Task: estimate the rev-vdW-DF2 result for gaseous Ti(C17H29)(C7H7) (C17H29 has SMILES CC(C)(C)c1cc(C(C)(C)C)[c-](C(C)(C)C)c1, C7H7 has SMILES C1=CC=C[CH-]C=C1) (from the solid, SG P21/c, 4 formula units in the primitive cell, packing transferred from the Zr analogue (hypothetical)).
Answer: dipole moment μ 2.41 D and mean distance between bonded titanium and carbon atoms 2.274 Å

Q: What does ωB97X-D3(BJ) give for gaseous Pt(CH3CH2O)(MeCp)(CH3)2?
A: The dipole moment μ is 3.26 D.

Q: What does ωB97X-D3(BJ) give for gaseous CrO(NH2NH)(OH)Cl2 (remark: spin-contaminated; hybrids probably favor this open-shell state too much)?
A: The dipole moment μ is 7.43 D.

Q: What does ωB97X-D3(BJ) give for gaseous Ru(CH2CHCH2)(NH2NH)(cod) (cod: 1,5-cyclooctadiene)?
A: The dipole moment μ is 2.43 D.

Task: estimate the ωB97M-V without VV10//ωB97X-D3(BJ) result for gaseous ScH(OiPr)2 (name: hydridodiisopropoxoscandium).
Answer: μ 3.05 D

Q: What does ωB97X-D3(BJ) give for gaseous Ru(CH2CHCH2)(cod)Cl (cod: 1,5-cyclooctadiene)?
A: The dipole moment μ is 5.25 D.